{"compound": "WPS5", "space_group": "C2/c", "method": "optPBE-vdW", "remark": "doubtful: it includes the strain energy of another functional's geometry", "formation energy [eV per atom]": -0.32}
{"compound": "Co4 Ga1 Ru3", "space_group": "No. 123", "method": "GGA-PBEsol", "density of states within about 0.2 eV of the Fermi level [states/eV per atom]": 1.353}